HfF4(100) surface with one added formula unit of HfF4, reaction Hf(PMe3)* + PMe3(g) → Hf(PMe3)2* at the added Hf atom (originally bonded to 6 F), 1.52 nm² supercell | ωB97M-V//r²SCAN+rVV10 (remark: not checked against measurements; a state may be metastable) | reaction energy of the ligand's uptake: -1.18 eV
(0001) LaF3 surface, reaction LaH* + F* + H2(g) → LaH2* + HF(g) at a top La atom (originally bonded to 9 F), 1.33 nm² supercell | ωB97M-V//r²SCAN+rVV10 (remark: not checked against measurements) | reaction energy of the ligand's uptake: 2.38 eV
α-AlF3(01-12) carrying one AlF3 adspecies, reaction Al* + F* + C2H6(g) → Al(C2H5)* + HF(g) at the added Al atom (originally bonded to 5 F), 1.92 nm² supercell | HSE06-D3(BJ)//r²SCAN+rVV10 (remark: not checked against measurements) | reaction energy of the ligand's uptake: 1.79 eV
fluorinated α-Al2O3(0001), θ(F) = 10.2 nm⁻², reaction Al* + TMEDA(g) → Al(TMEDA)* (TMEDA = tetramethylethylenediamine) at a top Al atom (originally bonded to 3 F and 3 O), on a reconstructed surface, cell area 1.37 nm² | HSE06-D3(BJ)//r²SCAN+rVV10 (remark: not checked against measurements; the starting site has a lower form; the surface has many rebuilt forms, and lower ones may exist) | reaction energy of the ligand's uptake: -2.40 eV
fluorine-passivated wurtzite ZnO(10-10) with 11.9 fluorine atoms per nm², reaction Zn(acac)* + F* + Sn(acac)2(g) → Zn(acac)2* + SnF(acac)(g) at a top Zn atom (originally bonded to 4 F and 1 O), 1.34 nm² supercell | HSE06-D3(BJ)//r²SCAN+rVV10 (remark: not checked against measurements; crowded by its periodic images; the surface is metastable, as it has a lower form) | reaction energy of the ligand's uptake: -0.75 eV
F-terminated m-ZrO2(-111) (18.0 F nm⁻²), reaction Zr* + THF(g) → Zr(THF)* at a top Zr atom (originally bonded to already come out onto the surface, 6.4 Å from its site, and has 6 F), on a reconstructed surface, cell area 1.33 nm² | ωB97M-V//r²SCAN+rVV10 (remark: not checked against measurements; includes a rearrangement of the surface; the surface has many rebuilt forms, and lower ones may exist; the surface is metastable, as it has a lower form) | reaction energy of the ligand's uptake: -1.68 eV
GaF3(01-12) at its fivefold site, reaction Ga(CH3)* + F* + Al(CH3)3(g) → Ga(CH3)2* + AlF(CH3)2(g) at a top Ga atom (originally bonded to 5 F), 2.01 nm² cell | HSE06-D3(BJ)//r²SCAN+rVV10 (remark: not checked against measurements; a state may be metastable) | reaction energy of the ligand's uptake: -0.43 eV
unmodified β-Ga2O3(010) surface, reaction Ga(acnac)* + Hacnac(g) → Ga(acnac)2* + H* (on O) (acnac = 4-iminopent-2-en-2-olate) at a top Ga atom (originally bonded to 3 O), 1.37 nm² supercell | HSE06-D3(BJ)//r²SCAN+rVV10 (remark: not checked against measurements; the surface is metastable, as it has a lower form) | reaction energy of the ligand's uptake: -2.79 eV